Pd₄Te [P-42₁c, #114], (0 0 1) facet, 8.6 Å film | HSE06 | calculated band gap: 0.00 eV
Al₂Ru₃La₅ [I2₁3, #199], manganese on the ruthenium site (Mn_Ru), 1 in 12 | HSE06 | largest spin moment on one atom: 4.115 μB
Ni₃SrO₄ [Pm-3n, #223] | PBEsol | volume: 10.5 Å³ per atom
BaMnP [P4/nmm] | r2SCAN (remark: doubtful: it includes the strain energy of another functional's geometry) | energy of formation: -0.74 eV per atom
Ag2CO3 [P-6], In substituting for C (site 3 of 3), 1 in 6 | r2SCAN | calculated widest gap near the Fermi level: 0.448 eV | calculated gap between filled and empty levels: 0.000 eV [measured: undoped Ag2CO3 (monoclinic, P21/m): band gap 2.5 eV]
Sn₃ZrSSe₇ [P1, #1], neutral selenium-on-tin antisite (Se_Sn) (site 1 of 3), 24-atom cell | HSE06+D3(BJ) | calculated widest gap near the Fermi level: 0.335 eV | calculated gap between filled and empty levels: 0.335 eV
Bi4P4Te3S [Pm] | PBEsol | density: 7.389 g/cm³ | mean distance to the nearest neighbour: 2.689 Å | lattice constant a: 8.068 Å | lattice constant b: 3.850 Å | lattice constant c: 9.945 Å | β of the conventional cell: 90.44 °
SnSi₃C₂Ge₂ [Pm, #6], bismuth on the tin site (Bi_Sn) (site 1 of 2), 1 in 4 | PBEsol | substitution energy: 1.61 eV
IrCoGeSi₃ [Cm, #8] | vdW-DF | calculated band gap: 0.00 eV
Sr2PbGe2 [Cmmm], (100) surface, 6.0 Å film | r2SCAN | work function: 3.34 eV
Ni₄Ti₂Hf₂SiGe₃ [Cm, #8] | PBEsol (remark: doubtful) | mean electron mass: 0.74 electron masses
Ga₃InSe₄, aluminum on the gallium site (Al_Ga) (site 3 of 3) in a sheet, 1 in 12 | PBEsol+D3(BJ) (remark: doubtful: it includes the strain energy of another functional's geometry) | substitution energy: -0.26 eV
CuAuPtTi [I-4m2, #119], neutral copper-on-titanium antisite (Cu_Ti), 32-atom cell | r2SCAN | mean outward shift of the defect site's first shell of neighbours: -0.001 Å | largest shift of a host atom: 0.073 Å
TiWHf₂C₄ [R3m, #160], oxygen on the carbon site (O_C) (next to 3 Hf and 3 W), 1 in 16 | HISS | density of states within about 0.4 eV of the Fermi level: 0.146 states/eV per atom
GaZn₂Rh [P4/mmm, #123], neutral gallium vacancy (V_Ga), 32-atom cell | r2SCAN | density of states within about 0.4 eV of the Fermi level: 0.403 states/eV per atom
Fe₇W₆ [R-3m, #166], (10-11) facet, 4.0 Å film | PBEsol+SOC | density of states within about 0.2 eV of the Fermi level: 1.271 states/eV per atom | largest spin moment on one atom: 2.337 μB | largest orbital moment on one atom, in size: 0.125 μB
delafossite CuYO₂ [R-3m, #166], manganese on the copper site (Mn_Cu), 1 in 7 | r2SCAN+rVV10 | net spin moment of the cell: 4 μB | largest spin moment on one atom: 3.546 μB
VRh2Ga [P4/mmm] | PET-OMat-S (machine-learned potential) | lowest optical phonon at the zone centre (negative if imaginary): 107.8 cm⁻¹
Al₂GaP₃ [P6₃mc, #186], arsenic on the phosphorus site (As_P) (next to 4 Al), 1 in 18 | evGW0@r2SCAN | calculated widest gap near the Fermi level: 2.362 eV | calculated gap between filled and empty levels: 2.362 eV
Al₈MoW₂ [C2/m, #12], indium on the aluminum site (In_Al) (next to 7 Al and 5 W), 1 in 24 | r2SCAN+SOC (remark: doubtful: the average over energy may be far from the value at the Fermi level itself, and can even change the other way) | density of states within about 0.4 eV of the Fermi level: 0.189 states/eV per atom
PdMgSrGe₂ [I-4m2, #119], (1 0 0) facet, 6.4 Å film | r2SCAN+rVV10 | work function: 3.75 eV
B₅P₂AsSb₂ [Imm2, #44], (0 1 0) facet, 3.4 Å film | HISS | ionization potential: 5.66 eV
SnAgMg [F-43m, #216], neutral tin-on-silver antisite (Sn_Ag), 24-atom cell, from the pure elements | LAK (remark: doubtful) | defect formation energy: 0.27 eV
Ca2Au4AgGa3 [P-4m2], neutral Ga vacancy (8-fold site), 30-atom cell, from the pure elements | HSE06 (remark: doubtful: it includes the strain energy of another functional's geometry) | defect formation energy: 1.13 eV